Simulation summary

Compound	Symmetry	System	Theory	Electron work function [eV]
Ag3Au8	C2/m	(010) slab	DFT-r2SCAN	4.77
BaAcCu4	C2/m	(001) slab	DFT-r2SCAN	2.48
CoNi2B	Pnma	(121) slab	DFT-r2SCAN	4.93